thermal ALD of Mo on Mo(110) from MoO2(acac)2, then O2, then H2 (doses: 10 Pa for 2 s then 100 Pa for 10 s then 100 Pa for 10 s, with 5 s purges, acac: acetylacetonate) was studied in a mean-field microkinetic model on RPBE//rev-vdW-DF2 (worse than guessing on published processes) (remark: this model missed its lab check; the model has no sink for the precursor's carbon, so any that stays limits growth; saturation is unsure, as dense layers rebuild the surface; no growth of Mo; that may be false, as this functional puts deposition too far uphill), where its net growth per cycle (GPC) of Mo at 400 °C equals 0.00 atoms/nm².